Compound & Space group & Theory & Bulk resistivity times mean free path along the axis where the product is largest [×10⁻¹⁶ Ω m²] \\
\hline
YNi2Tl & Pmma & r²SCAN & 17.4 \\